formula  system  functional  force pulling the SiCl2 back (at 401.81 fs) [eV/Å]  force pulling the SiCl2 back (at 489.25 fs) [eV/Å]  force pulling the SiCl2 back (at 572.72 fs) [eV/Å]
Cl/Si(100) at a coverage of 8.5 nm⁻² (substrate initially bare with p(2×2) buckled dimers)  recoil ejection of SiCl2 from the surface, kick along the outward normal to the group SiCl2 as a whole, which has 2 Si-Si bonds to the surface and whose Si lies 3.57 Å below the highest atom, 1.18 nm² cell at 0 K, one trajectory after a recoil of 6.226 eV  r2SCAN molecular dynamics  0.01  -0.06  0.02